Relaxed structures from a DFT study of interstitial Zn near the interface of amorphous SiO2 on amorphous InGaZnO4 (model 2)

They can include metastable forms and reference structures, such as a clean host or a free molecule. Learned potentials proposed many of the starting structures, and made any amorphous part.

A periodic cell (Ga20In20O150Si35Zn21, charge +2), relaxed in r2SCAN:
246
Lattice="11 0 0 0 11 0 0 0 26.7144" pbc="T T T"
In 10.991 9.042 0.03
In 8.422 5.831 0.098
O 3.513 9.071 0.124
Zn 9.025 1.176 0.228
O 6.994 1.491 0.183
Zn 10.742 3.527 0.594
O 7.236 3.995 0.558
O 6.707 6.937 0.733
Zn 5.881 0.188 0.929
O 6.786 9.504 0.903
O 9.742 10.551 0.977
Ga 2.54 10.527 1.079
Zn 2.674 7.581 1.223
O 9.726 7.801 1.257
Zn 2.364 2.555 1.718
O 3.955 6.257 1.7
O 4.226 0.059 1.773
O 9.572 2.432 1.815
O 1.447 9.182 1.808
O 1.036 4.096 2.004
O 1.621 0.852 2.148
O 9.092 5.347 2.107
In 8.491 9.232 2.231
Zn 10.723 6.575 2.324
Zn 10.574 0.721 2.424
In 7.904 3.466 2.57
In 5.732 6.668 2.579
O 3.479 3.31 3.044
O 1.48 6.845 2.972
In 2.829 5.252 3.173
O 6.621 2.03 3.365
Ga 4.571 10.277 3.435
O 7.469 7.661 3.452
O 8.957 10.809 3.526
Ga 1.637 8.61 3.623
In 0.049 3.591 3.749
O 6.766 5.091 3.66
O 3.543 8.77 3.719
Ga 8.503 6.016 3.831
O 6.365 10.201 3.774
Zn 4.84 2.406 4.016
Zn 1.934 0.829 4.213
O 0.181 1.638 4.272
Ga 7.395 0.672 4.37
O 9.162 4.095 4.411
O 4.45 6.264 4.428
O 10.056 6.792 4.441
O 3.868 0.638 4.467
O 0.93 10.016 4.628
Zn 10.106 0.1 5.135
O 1.529 4.64 5.091
Zn 6.886 8.696 5.107
Ga 5.747 5.165 5.334
Ga 3.732 7.727 5.442
O 8.624 1.333 5.632
O 4.6 3.646 5.625
O 1.807 7.79 5.573
O 5.027 9.027 5.993
Ga 2.779 3.596 6.083
In 0.276 6.336 6.068
O 8.306 9.569 6.115
O 6.676 6.776 6.17
O 6.153 0.993 6.261
O 2.404 1.777 6.293
In 9.018 3.245 6.373
O 7.052 4.261 6.436
In 4.284 0.107 6.487
Ga 1.112 9.473 6.464
O 10.977 10.946 6.945
O 3.988 6.678 7.039
O 9.582 5.332 7.138
Zn 7.826 0.394 7.248
Zn 6.119 2.715 7.254
Ga 7.759 5.819 7.33
O 2.691 9.922 7.284
Ga 0.906 1.461 7.375
O 10.867 2.973 7.38
Zn 5.552 7.778 7.497
O 10.911 8.324 7.513
Ga 9.113 8.876 7.56
O 2.781 4.07 7.867
O 8.03 2.292 8.108
O 1.113 6.13 8.224
Ga 2.995 5.877 8.312
O 8.313 7.446 8.445
Zn 0.047 4.501 8.509
O 4.437 0.637 8.609
O 8.411 10.165 8.77
Zn 3.348 2.482 8.859
O 5.406 3.058 9.038
O 1.659 1.434 9.075
O 7.153 5.33 9.087
O 5.422 8.694 9.12
In 3.565 9.759 9.165
Ga 0.716 7.81 9.264
O 2.627 7.823 9.622
Ga 8.606 2.72 9.762
O 4.119 5.694 9.819
Ga 8.73 6.171 9.811
Ga 5.652 4.646 9.919
Zn 9.919 10.601 9.945
O 9.499 4.414 10.064
O 0.521 9.538 10.105
O 9.948 1.534 10.188
In 7.156 8.956 10.193
O 10.493 6.927 10.435
In 5.25 1.342 10.469
Ga 0.679 2.081 10.456
O 1.1 3.919 10.641
O 3.67 2.676 10.912
Ga 3.767 7.153 11.048
O 7.384 2.17 11.091
O 3.551 10.684 11.076
O 7.99 7.117 11.226
O 6.178 10.598 11.295
Zn 10.806 5.107 11.465
O 8.813 9.733 11.476
Ga 2.735 4.05 11.555
O 5.91 4.729 11.777
O 5.372 7.805 11.842
In 1.62 10.214 11.764
O 0.901 1.18 12.018
O 3.04 5.817 12.202
In 7.783 0.438 12.304
In 9.691 7.957 12.322
O 2.8 8.434 12.341
In 4.612 9.645 12.605
Zn 6.888 3.332 12.684
In 6.753 6.372 12.755
O 10.994 6.144 13.063
Zn 1.6 7.173 13.083
O 0.258 9.082 13.263
O 6.1 1.745 13.378
O 2.286 3.723 13.361
O 8.077 4.523 13.671
In 1.145 1.868 13.929
O 10.425 3.25 13.916
O 8.244 7.441 13.872
O 2.058 10.831 13.944
O 8.567 0.29 14.104
In 3.653 5.094 14.148
O 5.189 10.512 14.313
O 5.385 6.198 14.423
Zn 0.66 4.797 14.561
Si 0.909 9.881 14.557
Si 5.395 1.055 14.679
Si 9.125 3.839 14.711
O 3.959 1.825 14.996
O 2.099 6.307 15.097
O 10.893 10.971 15.218
Si 8.116 7.895 15.43
Si 9.279 10.708 15.387
O 3.91 8.122 15.453
O 1.607 2.959 15.65
O 1.356 8.783 15.64
O 9.13 9.116 15.617
O 8.322 2.836 15.67
Si 5.277 7.287 15.671
O 6.543 8.257 15.659
O 9.938 4.894 15.781
O 6.269 1.257 16.038
Si 2.447 7.667 16.014
Si 3.123 2.658 16.102
O 3.968 4.132 16.156
O 8.416 6.778 16.543
Si 7.711 1.676 16.632
O 8.745 0.442 16.703
O 5.105 6.376 16.987
Si 9.391 5.656 17.164
O 3.069 1.976 17.532
Si 4.74 4.877 17.451
O 2.521 7.505 17.593
O 6.072 4.109 17.811
O 8.594 4.636 18.093
O 10.543 6.313 18.078
O 7.646 2.176 18.159
O 0.702 0.829 18.352
Si 7.407 3.69 18.634
Si 1.984 1.8 18.728
O 3.707 4.836 18.657
O 1.4 3.223 19.214
Si 2.571 7.941 19.169
O 9.866 9.801 19.229
O 2.987 9.478 19.398
Si 10.837 0.088 19.537
Si 10.84 6.6 19.679
O 2.913 1.103 19.849
O 1.125 7.565 19.751
O 3.653 7.067 19.962
O 7.292 3.803 20.218
Si 3.796 5.481 20.161
O 9.914 1.175 20.324
O 0.093 5.169 20.411
O 9.671 7.46 20.403
Si 2.575 10.646 20.464
Si 1.232 4.021 20.622
Si 9.28 9.029 20.584
O 0.976 10.566 20.575
O 5.236 5.276 20.782
O 7.692 9.089 20.947
O 2.614 4.788 20.997
Si 6.439 4.444 21.442
Si 9.388 0.628 21.774
O 0.968 2.901 21.756
O 9.833 10.019 21.801
O 7.767 0.576 21.873
O 3.217 10.566 21.911
Si 7.234 10.052 22.208
O 5.786 3.246 22.289
O 7.318 5.459 22.294
O 5.645 9.908 22.304
O 10.04 1.548 22.922
Si 4.386 10.623 23.006
Si 0.462 2.294 23.166
O 9.618 5.019 23.404
O 8.781 7.429 23.352
O 4.862 1.094 23.466
Si 8.252 5.899 23.536
Si 5.27 2.632 23.668
O 7.85 9.774 23.69
O 1.382 1.244 24.018
O 3.916 3.37 24.224
O 0.475 3.505 24.22
O 0.94 6.028 24.289
O 3.821 9.873 24.308
Si 8.861 8.694 24.364
Si 10.776 4.917 24.5
O 6.437 2.859 24.783
O 3.231 7.321 24.829
O 10.31 9.179 24.81
O 7.565 5.663 24.949
Si 2.047 6.378 25.413
O 5.579 8.372 25.435
Si 3.987 8.662 25.351
Si 1.194 1.279 25.645
Si 3.444 3.536 25.755
O 8.154 8.229 25.781
O 2.719 4.961 25.964
O 10.237 4.927 26.053
O 10.775 1.848 26.187
O 2.369 2.361 26.28
O 1.514 10.817 26.252
Si 6.361 2.949 26.403
Si 6.73 8.281 26.532
O 1.294 7.166 26.61
O 4.748 3.2 26.711

A periodic cell (Ga20In20O150Si35Zn21, charge +2), relaxed in r2SCAN:
246
Lattice="11 0 0 0 11 0 0 0 26.7144" pbc="T T T"
In 10.989 9.035 0.044
In 8.421 5.829 0.115
O 3.513 9.058 0.145
Zn 9.021 1.167 0.235
O 6.988 1.486 0.18
Zn 10.735 3.521 0.603
O 7.236 3.989 0.56
O 6.707 6.935 0.749
Zn 5.878 0.19 0.942
O 6.775 9.501 0.915
O 9.736 10.542 0.984
Ga 2.537 10.518 1.092
Zn 2.667 7.567 1.235
O 9.719 7.789 1.265
Zn 2.359 2.546 1.724
O 3.951 6.242 1.707
O 4.221 0.057 1.783
O 9.565 2.421 1.819
O 1.441 9.174 1.819
O 1.031 4.085 2.012
O 9.088 5.335 2.117
O 1.614 0.844 2.157
In 8.483 9.221 2.239
Zn 10.715 6.567 2.34
Zn 10.568 0.711 2.433
In 7.896 3.453 2.574
In 5.723 6.66 2.589
O 3.479 3.299 3.043
O 1.478 6.834 2.976
In 2.824 5.239 3.183
O 6.613 2.013 3.363
Ga 4.565 10.267 3.442
O 7.464 7.649 3.461
O 8.952 10.796 3.532
Ga 1.637 8.597 3.633
O 6.757 5.077 3.661
O 3.543 8.757 3.724
In 0.042 3.58 3.757
Ga 8.495 6.002 3.839
O 6.358 10.188 3.781
Zn 4.833 2.39 4.02
Zn 1.926 0.818 4.222
O 0.174 1.628 4.281
Ga 7.389 0.658 4.373
O 9.153 4.08 4.414
O 4.439 6.25 4.437
O 10.053 6.775 4.443
O 3.859 0.625 4.476
O 0.926 10.005 4.634
Zn 10.099 0.088 5.143
O 1.526 4.624 5.097
Zn 6.877 8.684 5.113
Ga 5.739 5.148 5.335
Ga 3.729 7.712 5.456
O 8.615 1.32 5.635
O 4.593 3.63 5.628
O 1.807 7.778 5.574
O 5.022 9.013 6.004
Ga 2.773 3.581 6.097
In 0.276 6.324 6.069
O 8.296 9.564 6.119
O 6.664 6.755 6.163
O 6.143 0.978 6.264
O 2.397 1.762 6.312
In 9.012 3.227 6.377
O 7.048 4.243 6.434
In 4.275 0.092 6.496
Ga 1.104 9.463 6.468
O 10.97 10.934 6.951
O 9.572 5.315 7.132
O 3.983 6.67 7.059
Zn 6.113 2.703 7.25
Zn 7.817 0.377 7.252
Ga 7.749 5.803 7.327
O 2.683 9.903 7.294
Ga 0.894 1.449 7.392
O 10.861 2.964 7.385
Zn 5.559 7.759 7.505
O 10.898 8.303 7.494
Ga 9.099 8.858 7.561
O 2.791 4.053 7.879
O 8.027 2.269 8.114
O 1.11 6.104 8.209
Ga 2.992 5.859 8.329
O 8.29 7.422 8.416
Zn 10.998 4.504 8.51
O 4.431 0.613 8.619
O 8.397 10.143 8.779
Zn 3.338 2.454 8.862
O 5.41 3.05 9.031
O 1.64 1.424 9.093
O 7.148 5.309 9.091
O 5.423 8.677 9.127
Ga 0.697 7.783 9.244
In 3.567 9.723 9.169
O 2.606 7.794 9.639
Ga 8.6 2.702 9.769
O 4.111 5.678 9.845
Ga 8.723 6.164 9.8
Ga 5.647 4.631 9.93
Zn 9.89 10.59 9.965
O 9.496 4.393 10.063
O 0.484 9.508 10.086
O 9.938 1.518 10.208
In 7.138 8.962 10.214
In 5.282 1.336 10.445
O 10.464 6.901 10.374
Ga 0.666 2.062 10.485
O 1.087 3.884 10.739
O 3.682 2.632 10.889
O 7.372 2.155 11.095
Ga 3.734 7.122 11.082
O 3.526 10.62 11.083
O 7.971 7.125 11.201
O 6.154 10.597 11.328
Zn 10.779 5.098 11.503
O 8.783 9.731 11.502
Ga 2.747 3.975 11.592
In 1.591 10.163 11.736
O 5.907 4.712 11.797
O 5.333 7.793 11.875
O 0.909 1.14 12.036
O 3.011 5.758 12.235
In 9.693 7.954 12.308
In 7.755 0.424 12.358
O 2.766 8.371 12.378
In 4.563 9.635 12.646
Zn 6.948 3.339 12.686
In 6.752 6.382 12.733
O 10.893 6.25 13.014
Zn 1.565 7.08 13.068
O 0.232 9.164 13.231
O 6.153 1.775 13.443
O 2.484 3.559 13.403
O 8.198 4.545 13.585
In 1.227 1.819 13.931
O 8.204 7.474 13.854
O 2.168 10.767 13.934
O 8.846 0.576 14.005
O 10.572 3.322 14.036
In 3.721 5.037 14.136
O 5.34 10.486 14.3
O 5.441 6.137 14.444
Si 0.981 9.847 14.524
Si 5.484 1.026 14.726
Si 9.196 3.908 14.697
Zn 0.809 4.617 15.027
O 4.025 1.71 15.103
O 2.118 6.163 15.188
O 0.034 10.966 15.246
Si 9.395 10.851 15.304
O 3.912 8.019 15.438
Si 8.11 7.993 15.387
O 9.039 9.289 15.455
O 8.309 2.961 15.647
O 1.361 8.666 15.553
O 1.677 2.887 15.712
Si 5.304 7.23 15.684
O 6.529 8.246 15.686
O 9.953 4.957 15.834
Si 2.451 7.585 16.021
O 6.389 1.228 16.068
Si 3.204 2.595 16.165
O 4.019 4.076 16.176
O 8.553 6.966 16.538
O 8.914 0.585 16.641
Si 7.814 1.759 16.621
O 5.162 6.322 17.006
Si 9.388 5.761 17.186
Si 4.742 4.84 17.484
O 3.12 1.965 17.615
O 2.526 7.52 17.606
O 6.014 4.015 17.919
O 8.472 4.81 18.078
O 10.572 6.308 18.126
O 7.787 2.254 18.151
O 0.727 0.83 18.386
O 3.659 4.866 18.646
Si 7.425 3.731 18.663
Si 2.004 1.799 18.784
O 1.413 3.228 19.244
Si 2.589 7.949 19.186
O 9.866 9.805 19.246
O 3.001 9.488 19.414
Si 10.847 0.085 19.557
Si 10.864 6.606 19.725
O 1.151 7.568 19.784
O 2.909 1.106 19.927
O 3.677 7.076 19.976
Si 3.805 5.486 20.16
O 9.928 1.177 20.342
O 7.361 3.811 20.254
O 9.691 7.468 20.438
O 0.114 5.176 20.455
Si 2.574 10.632 20.502
Si 9.286 9.035 20.607
O 0.976 10.54 20.594
Si 1.253 4.026 20.655
O 5.265 5.251 20.724
O 2.639 4.793 21.019
O 7.697 9.091 20.964
Si 6.457 4.45 21.445
Si 9.389 0.635 21.789
O 0.987 2.903 21.781
O 9.834 10.027 21.821
O 7.768 0.58 21.881
O 3.206 10.52 21.95
Si 7.237 10.056 22.223
O 5.785 3.261 22.29
O 7.297 5.485 22.312
O 5.648 9.908 22.319
O 10.039 1.558 22.935
Si 4.39 10.621 23.027
Si 0.464 2.297 23.186
O 4.856 1.105 23.448
O 9.604 5.021 23.417
O 8.778 7.436 23.368
Si 8.242 5.909 23.553
Si 5.266 2.64 23.666
O 7.852 9.784 23.705
O 1.382 1.244 24.032
O 3.912 3.373 24.225
O 0.468 3.509 24.235
O 0.928 6.031 24.294
O 3.844 9.893 24.349
Si 8.859 8.7 24.381
Si 10.765 4.92 24.51
O 6.434 2.859 24.782
O 3.216 7.334 24.827
O 10.309 9.182 24.824
O 7.558 5.671 24.966
Si 2.04 6.382 25.414
O 5.573 8.349 25.448
Si 3.986 8.66 25.369
Si 1.195 1.275 25.659
Si 3.441 3.539 25.758
O 8.15 8.237 25.796
O 2.718 4.966 25.961
O 10.232 4.926 26.065
O 10.774 1.842 26.197
O 2.367 2.364 26.287
O 1.518 10.813 26.262
Si 6.359 2.946 26.402
Si 6.725 8.276 26.546
O 1.289 7.164 26.616
O 4.747 3.202 26.71

A periodic cell (Ga20In20O150Si35Zn21, charge +2), relaxed in r2SCAN:
246
Lattice="11 0 0 0 11 0 0 0 26.7144" pbc="T T T"
In 10.969 9.036 0.048
In 8.39 5.837 0.111
O 3.498 9.066 0.146
Zn 9.012 1.176 0.24
O 6.977 1.492 0.169
Zn 10.721 3.538 0.609
O 7.234 3.987 0.556
O 6.675 6.935 0.741
Zn 5.861 0.196 0.926
O 6.754 9.505 0.908
O 9.718 10.547 0.984
Ga 2.521 10.519 1.093
Zn 2.657 7.566 1.231
O 9.7 7.796 1.277
Zn 2.359 2.542 1.711
O 3.932 6.232 1.701
O 4.207 0.07 1.779
O 9.564 2.427 1.841
O 1.425 9.175 1.821
O 1.026 4.078 2.02
O 9.07 5.337 2.131
O 1.599 0.846 2.166
In 8.458 9.229 2.238
Zn 10.691 6.565 2.345
Zn 10.557 0.705 2.438
In 7.888 3.456 2.583
In 5.71 6.633 2.585
O 3.475 3.29 3.038
O 1.458 6.822 2.967
In 2.808 5.226 3.176
O 6.611 2.018 3.384
Ga 4.561 10.263 3.428
O 7.45 7.635 3.452
O 8.947 10.804 3.529
Ga 1.623 8.583 3.631
O 6.756 5.062 3.673
O 3.532 8.753 3.707
In 0.035 3.558 3.757
O 6.357 10.194 3.758
Ga 8.487 5.996 3.862
Zn 4.823 2.386 4.022
Zn 1.925 0.81 4.221
O 0.177 1.617 4.321
Ga 7.388 0.659 4.385
O 9.164 4.074 4.449
O 4.441 6.228 4.416
O 3.855 0.612 4.483
O 10.04 6.76 4.486
O 0.909 9.992 4.639
Zn 10.099 0.054 5.148
O 1.523 4.598 5.122
Zn 6.865 8.671 5.08
Ga 5.735 5.129 5.348
Ga 3.725 7.692 5.428
O 8.634 1.307 5.65
O 4.589 3.614 5.641
O 1.806 7.75 5.552
O 5.035 8.982 5.966
Ga 2.779 3.579 6.135
In 0.277 6.275 6.096
O 8.324 9.508 6.053
O 6.68 6.702 6.174
O 6.168 0.929 6.27
O 2.4 1.759 6.336
In 9.045 3.216 6.413
O 7.049 4.192 6.444
In 4.291 0.049 6.487
Ga 1.102 9.424 6.458
O 4.009 6.627 7.005
O 10.974 10.9 6.989
Zn 7.857 0.333 7.239
O 9.575 5.285 7.242
Zn 6.13 2.651 7.257
O 2.698 9.843 7.259
Ga 0.898 1.43 7.387
Ga 7.733 5.736 7.364
O 10.854 2.935 7.497
Zn 5.561 7.738 7.481
O 10.898 8.25 7.464
Ga 9.079 8.75 7.49
O 2.822 4.032 7.933
O 8.055 2.218 8.129
O 1.163 6.06 8.174
Ga 3.064 5.868 8.339
O 8.232 7.389 8.434
O 4.372 0.593 8.592
Zn 0.133 4.449 8.656
O 8.475 10.097 8.697
Zn 3.327 2.401 8.88
O 1.592 1.367 9.114
O 5.465 2.964 9.061
O 7.256 5.155 9.136
O 5.458 8.718 9.066
Ga 0.775 7.72 9.204
In 3.544 9.672 9.152
O 2.693 7.678 9.586
Zn 10.118 10.426 9.674
Ga 8.57 2.72 9.768
O 4.293 5.715 9.769
Ga 8.838 6.086 9.783
Ga 5.697 4.546 9.96
O 0.774 9.515 9.959
In 7.224 8.839 10.137
O 9.506 4.301 10.23
O 9.798 1.356 10.336
O 10.498 6.921 10.273
In 5.277 1.233 10.428
Ga 0.584 1.926 10.502
O 0.973 3.768 10.727
O 3.707 2.645 10.888
O 7.358 2.179 11.143
Ga 3.84 7.069 11.072
O 3.66 10.618 11.071
O 8.05 7.035 11.167
O 6.405 10.587 11.228
O 9.055 9.544 11.288
Ga 2.624 3.925 11.538
O 5.473 7.807 11.806
In 1.716 10.09 11.77
In 8.286 0.372 11.871
Zn 10.583 4.636 11.92
O 5.897 4.679 11.861
O 0.887 1.042 12.05
O 3.156 5.638 12.173
In 9.87 7.796 12.235
O 2.914 8.319 12.332
In 4.768 9.642 12.585
Zn 7.102 3.295 12.688
In 6.853 6.384 12.714
O 0.072 6.16 12.946
Zn 1.833 6.908 13.158
O 0.333 9.068 13.211
O 2.473 3.52 13.367
O 8.307 4.636 13.433
In 4.373 4.414 13.658
O 8.665 0.734 13.806
O 5.613 2.702 13.794
O 10.593 3.464 13.835
O 8.342 7.44 13.787
In 1.315 1.784 13.925
O 2.192 10.746 13.913
O 5.433 10.998 13.927
O 5.443 6.086 14.318
Si 0.965 9.862 14.495
Si 9.258 4.036 14.62
Si 5.317 1.367 14.727
Zn 0.951 4.723 14.887
O 10.937 0.057 14.99
Si 9.287 10.983 15.074
O 3.781 1.642 15.246
O 1.984 6.344 15.154
O 8.914 9.434 15.245
O 3.9 8.056 15.348
Si 8.112 8.055 15.264
O 6.496 8.208 15.449
O 8.31 3.075 15.489
Si 5.253 7.184 15.53
O 1.533 2.958 15.698
O 1.365 8.863 15.681
O 9.958 5.049 15.77
O 6.321 1.44 16.005
Si 2.428 7.678 15.993
O 3.95 4.1 16.121
Si 3.046 2.704 16.219
O 8.854 0.705 16.434
Si 7.791 1.906 16.501
O 8.627 7.141 16.48
O 5.172 6.327 16.89
Si 9.374 5.867 17.116
Si 4.684 4.877 17.404
O 2.595 7.596 17.579
O 2.991 2.122 17.684
O 5.937 4.028 17.88
O 7.844 2.392 18.031
O 8.351 4.967 17.95
O 10.541 6.328 18.12
O 0.643 0.894 18.404
Si 7.384 3.835 18.578
O 3.624 4.958 18.592
Si 1.893 1.878 18.838
Si 2.588 8.012 19.156
O 1.281 3.295 19.292
O 9.781 9.874 19.25
O 2.989 9.553 19.414
Si 10.784 0.129 19.574
Si 10.843 6.675 19.704
O 1.128 7.64 19.714
O 2.809 1.173 19.965
O 3.647 7.132 19.982
Si 3.781 5.537 20.119
O 7.345 3.883 20.176
O 9.891 1.223 20.387
O 9.667 7.531 20.419
O 0.09 5.281 20.5
Si 2.521 10.674 20.505
Si 9.238 9.082 20.61
O 0.923 10.546 20.58
Si 1.204 4.111 20.691
O 5.237 5.279 20.692
O 2.626 4.835 20.991
O 7.654 9.124 20.982
Si 6.442 4.482 21.396
Si 9.355 0.667 21.826
O 0.944 2.998 21.832
O 9.794 10.058 21.837
O 7.734 0.609 21.928
O 3.16 10.555 21.953
Si 7.198 10.08 22.246
O 5.792 3.286 22.258
O 7.29 5.499 22.283
O 5.609 9.934 22.332
O 10.014 1.587 22.971
Si 4.349 10.656 23.024
Si 0.435 2.338 23.214
O 4.823 1.143 23.426
O 9.583 5.024 23.428
O 8.759 7.441 23.368
Si 8.217 5.913 23.542
Si 5.262 2.673 23.637
O 7.815 9.784 23.725
O 1.364 1.274 24.037
O 3.914 3.413 24.21
O 0.439 3.524 24.294
O 0.903 6.049 24.294
Si 8.834 8.701 24.385
O 3.819 9.932 24.359
Si 10.739 4.943 24.528
O 6.427 2.868 24.763
O 3.191 7.363 24.813
O 10.281 9.189 24.832
O 7.527 5.673 24.954
Si 2.024 6.401 25.405
O 5.551 8.366 25.439
Si 3.964 8.685 25.362
Si 1.189 1.294 25.665
Si 3.438 3.562 25.743
O 8.13 8.225 25.8
O 2.709 4.988 25.948
O 10.21 4.959 26.085
O 10.771 1.853 26.224
O 2.368 2.382 26.283
O 1.509 10.829 26.264
Si 6.353 2.955 26.385
Si 6.698 8.28 26.54
O 1.276 7.178 26.613
O 4.744 3.222 26.695

A periodic cell (Ga20In20O150Si35Zn21, charge +1, net moment 1 μB), relaxed in r2SCAN:
246
Lattice="11 0 0 0 11 0 0 0 26.7144" pbc="T T T"
In 8.403 5.854 0.13
O 3.505 9.075 0.143
In 10.973 9.051 0.06
O 6.981 1.506 0.171
Zn 9.018 1.191 0.255
Zn 10.724 3.551 0.63
O 7.237 4.004 0.566
O 6.678 6.953 0.737
O 6.769 9.526 0.909
Zn 5.877 0.218 0.958
O 9.726 10.562 0.996
Ga 2.53 10.529 1.097
Zn 2.662 7.574 1.236
O 9.7 7.811 1.279
Zn 2.364 2.551 1.735
O 3.942 6.241 1.69
O 4.215 0.077 1.785
O 9.556 2.434 1.832
O 1.43 9.186 1.817
O 1.032 4.076 2.034
O 9.075 5.349 2.13
O 1.608 0.853 2.163
In 8.464 9.253 2.259
Zn 10.686 6.595 2.376
Zn 10.559 0.729 2.457
In 7.897 3.467 2.604
In 5.717 6.647 2.585
O 3.51 3.314 3.021
O 1.476 6.837 2.95
In 2.821 5.242 3.18
O 6.614 2.033 3.398
O 7.459 7.653 3.446
Ga 4.576 10.277 3.44
O 8.948 10.835 3.545
Ga 1.634 8.592 3.632
O 6.759 5.08 3.677
O 3.544 8.766 3.691
In 0.054 3.585 3.794
O 6.375 10.217 3.756
Ga 8.488 6.007 3.87
Zn 4.829 2.411 4.044
Zn 1.936 0.807 4.221
O 0.196 1.629 4.311
Ga 7.385 0.69 4.435
O 9.164 4.088 4.443
O 4.452 6.249 4.403
O 10.057 6.781 4.449
O 3.866 0.63 4.487
O 0.922 10.003 4.632
O 1.537 4.619 5.126
Zn 6.887 8.693 5.084
Zn 10.099 0.074 5.159
Ga 5.736 5.162 5.365
Ga 3.738 7.712 5.418
O 1.821 7.762 5.543
O 8.661 1.355 5.673
O 4.578 3.648 5.657
O 5.04 9.008 5.951
Ga 2.78 3.602 6.149
In 0.247 6.307 6.114
O 8.34 9.534 6.061
O 6.705 6.747 6.156
O 6.198 0.946 6.258
O 2.429 1.78 6.349
In 9.066 3.274 6.45
O 7.04 4.225 6.446
In 4.31 0.07 6.497
Ga 1.116 9.428 6.457
O 4.064 6.617 6.971
O 10.986 10.904 6.973
O 9.562 5.323 7.165
Zn 7.898 0.376 7.273
Zn 6.164 2.67 7.27
O 2.708 9.862 7.259
Ga 0.918 1.415 7.378
Ga 7.75 5.783 7.359
O 10.906 2.95 7.473
Zn 5.588 7.776 7.47
O 10.903 8.264 7.461
Ga 9.086 8.775 7.508
O 2.745 4.071 7.978
O 1.204 6.118 8.138
O 8.079 2.258 8.155
Ga 3.108 5.971 8.35
O 8.267 7.403 8.462
O 4.4 0.603 8.594
Zn 0.681 4.289 8.591
O 8.488 10.116 8.715
Zn 3.371 2.404 8.893
O 5.446 2.986 9.047
O 1.609 1.397 9.106
O 7.282 5.17 9.11
O 5.465 8.726 9.065
Ga 0.778 7.724 9.216
In 3.552 9.692 9.163
O 2.718 7.672 9.572
O 4.346 5.744 9.749
Zn 10.12 10.404 9.729
Ga 8.571 2.717 9.821
Ga 8.883 6.033 9.81
Ga 5.735 4.562 9.947
O 0.8 9.515 9.969
In 7.239 8.8 10.152
O 10.541 6.887 10.303
O 9.798 1.343 10.353
In 5.29 1.231 10.461
Ga 0.577 1.914 10.498
O 9.351 4.28 10.466
O 0.964 3.783 10.648
O 3.706 2.663 10.902
Ga 3.88 7.081 11.067
O 3.676 10.639 11.081
O 7.327 2.125 11.16
O 8.089 7.013 11.185
O 6.419 10.539 11.248
O 9.091 9.522 11.318
Ga 2.605 3.947 11.514
O 5.918 4.675 11.85
O 5.511 7.793 11.805
In 1.737 10.1 11.795
In 8.281 0.335 11.907
Zn 10.562 4.598 11.954
O 0.901 1.055 12.052
O 3.166 5.655 12.142
In 9.904 7.761 12.256
O 2.947 8.334 12.325
In 4.811 9.644 12.578
Zn 7.115 3.287 12.675
In 6.882 6.368 12.728
O 0.127 6.096 13.002
Zn 1.869 6.936 13.157
O 2.416 3.571 13.35
O 0.364 9.038 13.253
O 8.249 4.621 13.529
In 4.378 4.419 13.606
O 5.619 2.714 13.801
O 10.546 3.421 13.832
O 8.38 7.411 13.813
O 5.416 0.01 13.948
O 8.617 0.67 13.861
In 1.295 1.809 13.934
O 2.169 10.776 13.94
O 5.431 6.101 14.312
Si 0.961 9.874 14.529
Si 5.301 1.384 14.732
Si 9.243 4.002 14.662
Zn 0.95 4.775 14.761
O 10.913 0.051 15.023
Si 9.268 10.94 15.123
O 3.761 1.683 15.23
O 2 6.386 15.159
Si 8.13 8.015 15.289
O 8.959 9.377 15.311
O 3.92 8.091 15.375
Si 5.261 7.194 15.526
O 6.516 8.205 15.451
O 8.343 3.026 15.562
O 1.523 3.018 15.69
O 1.388 8.903 15.733
O 9.967 5.026 15.785
O 6.286 1.452 16.03
Si 2.446 7.705 16.006
O 3.957 4.123 16.138
Si 3.031 2.747 16.205
O 8.8 0.638 16.488
Si 7.765 1.865 16.54
O 8.597 7.085 16.515
O 5.186 6.344 16.895
Si 9.391 5.83 17.132
Si 4.7 4.894 17.407
O 2.615 7.599 17.596
O 2.978 2.139 17.665
O 5.959 4.058 17.894
O 8.411 4.906 17.994
O 7.802 2.346 18.076
O 10.552 6.332 18.129
O 0.641 0.907 18.403
Si 7.391 3.813 18.6
O 3.647 4.973 18.607
Si 1.894 1.894 18.824
Si 2.598 8.02 19.165
O 1.282 3.307 19.294
O 9.792 9.882 19.256
O 2.998 9.562 19.425
Si 10.79 0.141 19.574
Si 10.853 6.683 19.708
O 1.134 7.655 19.722
O 2.817 1.188 19.947
O 3.648 7.143 20.008
Si 3.794 5.548 20.131
O 7.343 3.874 20.199
O 9.894 1.233 20.387
O 9.677 7.539 20.427
O 0.106 5.294 20.514
Si 2.531 10.695 20.502
Si 9.249 9.09 20.614
O 0.932 10.568 20.583
Si 1.215 4.118 20.695
O 5.248 5.298 20.716
O 2.64 4.835 20.998
O 7.664 9.135 20.983
Si 6.447 4.488 21.412
Si 9.363 0.678 21.828
O 0.953 3.001 21.833
O 9.803 10.069 21.84
O 7.741 0.62 21.928
O 3.173 10.592 21.95
Si 7.207 10.091 22.248
O 5.789 3.293 22.271
O 7.3 5.501 22.3
O 5.617 9.947 22.33
O 10.022 1.598 22.972
Si 4.358 10.669 23.028
Si 0.444 2.346 23.218
O 4.841 1.148 23.448
O 9.597 5.039 23.433
O 8.765 7.454 23.37
Si 8.231 5.924 23.554
Si 5.268 2.682 23.654
O 7.825 9.797 23.724
O 1.371 1.283 24.041
O 3.916 3.419 24.219
O 0.451 3.536 24.291
O 0.917 6.058 24.293
O 3.817 9.931 24.347
Si 8.844 8.714 24.388
Si 10.752 4.954 24.536
O 6.435 2.889 24.773
O 3.211 7.365 24.813
O 10.292 9.201 24.834
O 7.546 5.687 24.967
Si 2.036 6.413 25.407
O 5.565 8.391 25.438
Si 3.975 8.693 25.364
Si 1.194 1.305 25.672
Si 3.441 3.57 25.754
O 8.137 8.243 25.8
O 2.713 4.997 25.951
O 10.222 4.968 26.089
O 10.776 1.866 26.223
O 2.373 2.391 26.285
O 1.518 10.839 26.264
Si 6.36 2.971 26.398
Si 6.709 8.301 26.545
O 1.286 7.197 26.604
O 4.749 3.234 26.7
